CdI2-type hafnium disulphide, La dopant on a Hf site / DD-RSH-CAM (remark: this charge state isn't settled) / nearest-neighbour distance dNN of La (neighbour: S), charge +3: 2.68 Å / La dopant offset from the lattice site at q = +3: 2.42 Å / nearest-neighbour distance dNN of La (neighbour: S), charge -1: 2.69 Å / La dopant offset from the lattice site at q = -1: 0.62 Å